First-principles data

We ran N12 on tetragonal LuSbO4 in I4_1/amd and found that its photon energy at which the absorption coefficient reaches 10 μm⁻¹ is 3.562 eV, its reflectivity at 589 nm is 13.42 %, its refractive index at 589 nm is 2.156, its optical constant k at λ = 589 nm is 0.000, its refractive index at 193 nm is 2.326 and its optical constant k at λ = 193 nm is 0.680.

When tetragonal In2Ga2BAs5 in I-4m2 is calculated with DFT-PBEsol (remark: doubtful: it relaxed to a cell whose proportions differ from the given one's by over 8%), the cell volume per atom is 23 A^3/atom.

When cubic NiCu in Pm-3m is calculated with DFT (LDA), the cell volume per atom is 10 A^3/atom.

When CdPb4Se5 in I4/mmm (on the lattice of CdSn4Se5) is calculated with DFT-HSE06, the calculated energy gap is 0.6 eV.

When cubic Hg4STe3 in P-43m (-0.75% (001) biaxial strain) is calculated with SOGGA11-X, the calculated E_g (direct) is 1.311 eV.

When hexagonal Bi2CN2O2 in P6_3/mmc is calculated with GAM, the low-frequency dielectric constant is 42.

We ran HSE06+BSE on orthorhombic Tl2LiAgBr2Cl2 in Pmm2 and found that its median ħω of optical transitions is 5.894 eV.

When ZnCd4S4Se in P1 is calculated with DFT-HSE06, the cell volume per atom is 25 A^3/atom.

When trigonal MgCd2Zn3S6 in P3m1 (+2% (11-20) biaxial strain) is calculated with DFT-r2SCAN, the hole eff. mass (directional harmonic avg.) is 0.610 m0, the strain energy E_s is 6.220 meV per atom and the half-trace of the in-plane stress tensor (compression negative) is 2.378 GPa.

When orthorhombic HMnOI in Pmc2_1 (-3% (010) biaxial strain, out-of-plane dimension fixed) is calculated with DFT-HSE06, the calculated energy gap is 2.2 eV.

We ran DFT-PBEsol on tetragonal YPd2Sn2 in I4/mmm and found that its cell volume per atom is 21 A^3/atom.

When trigonal NbSn2S4Se2 in P3m1 is calculated with MACE-MPA-0 (machine-learned potential) (remark: doubtful: it includes the strain energy of another functional's geometry), the formation energy per atom is -0.3 eV atom⁻¹.